compound, symmetry, case, measured, method, remark, result
WC-type MoN, P-6m2, -, -, PBEsol+DMFT, -, largest lasting moment of a d shell in the paramagnet 0.089 μB; largest instantaneous moment of a d shell 1.697 μB; mass enhancement of the quasiparticles 1.113
BiLiKCs, R3m, -, -, HSE06, doubtful: two programs disagree under PBEsol, volume 44.2 Å³ per atom
PbB2Se3S, C2, -, -, PBEsol, -, formation energy -0.30 eV per atom
YC6, R-3m, -, -, HSE06, -, density of states within about 0.2 eV of the Fermi level 0.181 states/eV per atom
Pd2MgBa, R-3m, -, -, HSE06, -, density of states within about 0.2 eV of the Fermi level 0.338 states/eV per atom; mean Fermi velocity 6.784 10⁵ m/s; shear modulus (Hill average) 19.92 GPa; Young's modulus (Hill average) 51.46 GPa; elastic constant C11 77.16 GPa; elastic constant C12 28.69 GPa
BaGaSb, P3m1, -, -, r2SCAN, -, volume 32.4 Å³ per atom
AgCoHf4, P4/mmm, -, -, WC, -, calculated band gap 0.00 eV
ordered Mg0.25Cd0.75S, P-43m, -, -, DD-r²SCANH, -, calculated band gap 3.33 eV
Lu3LaO4F4, Imm2, -, -, r2SCAN, -, mean electron effective mass 0.94 electron masses
antiperovskite Mn4N, -, "uniaxially strained by +1.5% along [001], zero transverse strain", -, PET-OMat-S (machine-learned potential), without LO-TO splitting, highest zone-center phonon frequency 617 cm⁻¹
ordered Rb0.5K2.5P, P3m1, +0.75% (0001) biaxial strain, -, Hartree-Fock, -, calculated band gap 5.10 eV
GaMgPt2, P4/mmm, -, -, PBEsol, -, "resistivity times mean free path, ρλ (mean over directions) 12.82 10⁻¹⁶ Ω m²; resistivity times mean free path, ρλ (in the basal plane) 13.35 10⁻¹⁶ Ω m²; resistivity times mean free path, ρλ (along c) 11.87 10⁻¹⁶ Ω m²; Poisson's ratio (Hill average) 0.336; longitudinal speed of sound in a polycrystal 4.205 km/s; transverse speed of sound in a polycrystal 2.089 km/s"
Pd3Zr, I4/mmm, -, -, PET-OMAD-S (machine-learned potential), -, shear modulus (Hill average) 72.55 GPa; Young's modulus (Hill average) 190.9 GPa; elastic constant C11 235.4 GPa; elastic constant C12 142.8 GPa; elastic constant C13 137.3 GPa; elastic constant C33 246.0 GPa
ZnRu3, P-6m2, +2% (10-10) biaxial strain, -, HSE06, -, lowest optical phonon at the zone centre (negative if imaginary) 84.94 cm⁻¹
ZnCdMg2Se4, I-42m, -, -, r2SCAN, -, formation energy -1.13 eV per atom
MgAs2O6, C2/m, -, -, PBEsol+U, -, hole mass (harmonic mean over directions) 3.032 m_e
Cu3SrO4, Cmmm, -, -, r2SCAN, -, volume 13.3 Å³ per atom
GaPS2Se2, C2, -, -, PBEsol, -, formation energy -0.35 eV per atom
CuAg5, P-3m1, -, -, PBEsol, -, lowest optical phonon at the zone centre (negative if imaginary) 40.58 cm⁻¹; resistivity from phonons at 300 K (in the basal plane) 2.203 μΩ cm; resistivity from phonons at 300 K (along c) 2.390 μΩ cm; electron-phonon coupling constant λ 0.164; electrons' mean free path at 300 K 38.51 nm
HgAg2GeTe4, I-42m, -, -, HSE06, -, volume 32.3 Å³ per atom
PdAg3, Pm-3m, using the Ag3Cu cell parameters, -, vdW-DF3-opt1, without LO-TO splitting, highest zone-center phonon frequency 211 cm⁻¹
InAlSi2S6, Cm, -1.2% [100] uniaxial strain, -, r²SCAN+D3(BJ), -, lowest optical phonon at the zone centre (negative if imaginary) 62.43 cm⁻¹
SrAg2Al, R3m, -, -, HSE06, -, volume 25.9 Å³ per atom
W2GaC, R3m, -, -, r2SCAN, -, formation energy 0.08 eV per atom
GaZn2AlSr, Imm2, -, -, PET-OMAD-S (machine-learned potential), without LO-TO splitting, highest zone-center phonon frequency 245 cm⁻¹
BeSe, P4/nmm, "uniaxially strained by +1% along [100], zero transverse strain", unstrained BeSe (F-43m): band gap = 4.2 eV, PBEsol+D3, -, calculated band gap 4.01 eV
NiMgP, P-6m2, -, -, RPA@r²SCAN, -, formation energy -0.55 eV per atom
Cu2PtTi, Cmcm, -, -, r2SCAN, -, density 11.34 g/cm³; mean distance to the nearest neighbour 2.582 Å; lattice constant a 5.390 Å; lattice constant b 9.187 Å; lattice constant c 4.377 Å; mean distance from the Cu site to its 12 nearest neighbours 2.676 Å
TaW2Ru, F-43m, -, -, PBEsol, -, volume 15.6 Å³ per atom
Cr3VSe3S3, P1, -, -, PBEsol, not the ground state, longitudinal speed of sound in a polycrystal 5.138 km/s; transverse speed of sound in a polycrystal 3.142 km/s; elastic Debye temperature 398.3 K
Zn3MgSeS2Te, Amm2, -, -, r2SCAN, -, density 4.370 g/cm³; mean distance to the nearest neighbour 2.418 Å; lattice constant a 4.035 Å; lattice constant b 8.116 Å; lattice constant c 11.40 Å; mean distance from Se to its 4 nearest neighbours 2.497 Å
Zn2Hg2SSe3, R3m, -, -, r²SCAN+D3(BJ)+SOC, -, formation energy -0.53 eV per atom